palladium nickel silicide PdNiSi2 (Pmn21) by DFT (LDA) -> E_form -0.54 eV/atom
Hf4H7O (P-43m) by DFT-PBEsol (remark: doubtful: it includes the strain energy of another functional's geometry) -> E_form -0.89 eV/atom
LiInAu2B4C4 (P-3m1), 1/1 SL by r²SCAN+rVV10 -> E_form 0.22 eV/atom
HgMgSe2 (P63mc) by PET-OMAD-S (machine-learned potential) -> E_form -0.70 eV/atom
MgZnSi2O6 (Cm), 1/1 SL by SevenNet-l3i5 (machine-learned potential) -> E_form -2.31 eV/atom
HfGeZr2O8 (P1), 1/1 SL by DFT-PBE -> E_form -2.96 eV/atom
ordered Hf0.5Zr0.5N (C2/m) by WC -> E_form -2.16 eV/atom
GaAlNAs (P3m1) by DFT-PBEsol -> E_form -0.26 eV/atom
NaAgAu2O2 (Cmme), 2 + 2 superlattice by AM05 -> E_form -0.32 eV/atom
Ti-Ta-Nb-Ru compound Ti2TaNbRu4 (P4/mmm) by DFT-r2SCAN -> E_form -0.58 eV/atom
Mg3AsP (P-3m1), 2/2 SL by DFT-PBEsol -> E_form -0.62 eV/atom
HfTiSe2Te2 (P3m1) by PBE+D3(BJ) -> E_form -0.98 eV/atom
InGaSbAs (R3m) by DFT-PBE (remark: doubtful: it includes the strain energy of another functional's geometry) -> E_form -0.21 eV/atom
Be2YNbSiGe (P3m1), 1 + 1 superlattice by DFT-r2SCAN -> E_form -0.57 eV/atom
ordered Hf0.5Zr0.5V2 (Pmma), 2/2 SL by SCAN (remark: doubtful: it includes the strain energy of another functional's geometry) -> E_form 0.04 eV/atom
GaS, sheet by optB88-vdW -> E_form -0.75 eV/atom